DFT results

compound  case  functional  remark  result
h-BN (monolayer, free-standing), defect: CO_N  -  r²SCAN+rVV10  the conduction band edge is a weakly bound state; such values missed their lab check  transition level below conduction band (+1/0) 5.47 eV; transition level below conduction band (0/-1) 2.47 eV
ferroelectric orthorhombic (Pca2_1) ZrO2 with 4.69% uncompensated oxygen vacancies (per O site)  stress-free Zr32O61 supercell, uniform polarization switching through the Pbcm phase, oxygen passing through the cation planes  r²SCAN+rVV10  not checked against measurements  switching barrier 98.3 meV per formula unit; energy of the reversed state relative to the start, with the dopants left in place 2.0 meV per formula unit; spontaneous polarization (half the charge switched along c) 63.3 μC/cm²
5-atom Sb cluster on the Ru(0001) surface  no reaction with the surface  r²SCAN+rVV10  this method missed its lab check; the program warned about an electronic state  energy of the heaped or upright form less the flat-lying form 3.23 eV
O vacancy in a stack of orthorhombic Hf0.5Zr0.5O2 between W(001) electrodes  site coordinated to 2 Hf and 1 W, 2.0 Å from the electrode's surface plane at interface 1, 7.5×10¹³ cm⁻²  HSE06  one site in one model  number of Bader electrons that the electrode gains from the defect 0.81